First-principles data

Compound & System & Method & Remark & Work function [eV] \\
\hline
TiSnSe4 & sheet & LDA+SOC & - & 5.95 \\
NiSe & ultrathin sheet & revPBE & - & 4.50 \\
C & ultrathin sheet, both in-plane lattice constants changed by +4.8% & DFT (PBE) & - & 4.63 \\
Ge & sheet & DFT (PBE) & doubtful & 4.73 \\
SnZrSe$_{4}$ & ultrathin sheet, uniaxially strained in-plane by +2%, normal to a shortest lattice vector, remaining dimensions unchanged & DFT (PBE) & - & 5.84 \\
Fe$_{2}$SbPSe$_{6}$ & ultrathin sheet & DFT (PBEsol) & doubtful & 4.49 \\
MoNbS$_{4}$ & ultrathin sheet & DFT (PBE) & - & 6.03 \\
TiSSe & ultrathin sheet & DFT (r2SCAN) & doubtful & 5.50 \\
TiNiCdTe$_{4}$ & ultrathin sheet, both in-plane lattice constants changed by +0.5% & DFT (PBEsol) & doubtful & 4.66 \\
Hf3SnSe4Te4 & sheet & hybrid DFT (HSE06) & doubtful: this k-mesh is coarse for a metal & 5.22 \\
Mo$_{3}$Se$_{4}$Te$_{2}$ & ultrathin sheet & DFT-LDA & doubtful & 4.82 \\
WS$_{2}$ & ultrathin sheet & LAK & - & 6.03 \\
ZrSnSSe3 & sheet & revPBE & - & 5.85 \\
TiSnS2Se2 & sheet & BLYP & - & 5.66 \\
Ti2SSe3 & sheet & hybrid DFT (HSE06) & doubtful: this k-mesh is coarse for a metal & 5.09 \\
ZrSnSe$_{2}$Te$_{2}$ & ultrathin sheet, both in-plane lattice constants changed by +2.4% & DFT (PBE) & - & 5.70 \\
TaZrHf$_{2}$Se$_{8}$ & ultrathin sheet, uniaxially strained in-plane by -0.5%, normal to a shortest lattice vector & DFT (PBEsol) & - & 5.06 \\
CuSnO$_{2}$ & ultrathin sheet, uniaxially strained in-plane by +2.4%, normal to a shortest lattice vector & PBE+D3(BJ) & doubtful & 5.12 \\
NbVS$_{4}$ & ultrathin sheet & DFT (PBEsol) & - & 6.03 \\
ZrVSe2Te2 & sheet & DFT (PBE) & doubtful & 4.97 \\
VHfS$_{4}$ & ultrathin sheet, both in-plane lattice constants changed by +1% & DFT (PBEsol) & - & 5.85 \\
FeNiPBr & ultrathin sheet & DFT-LDA & doubtful & 4.87 \\
Hf$_{2}$SSe$_{2}$Te & ultrathin sheet & DFT (PBE) & doubtful & 4.90 \\
ReMoS$_{4}$ & ultrathin sheet, both in-plane lattice constants changed by +3% & WC & - & 4.41 \\
NbTaS$_{2}$Se$_{2}$ & ultrathin sheet, both in-plane lattice constants changed by +0.8% & DFT-LDA & - & 5.20 \\
ReWS$_{3}$Se & ultrathin sheet & DFT (PBEsol) & doubtful & 4.44 \\
Re2S3Se & sheet & MS2 & doubtful & 4.79 \\
SnZrTe$_{4}$ & ultrathin sheet & DFT-LDA & - & 5.39 \\
ReWO$_{6}$ & ultrathin sheet & vdW-DF-cx & doubtful & 5.90 \\
TiTe$_{2}$ & ultrathin sheet & DFT-LDA & - & 5.00 \\
AuGaSSe & sheet & DFT (PBEsol) & doubtful & 5.15 \\
Mo$_{3}$WSeTe$_{7}$ & ultrathin sheet & RPBE & doubtful & 4.35 \\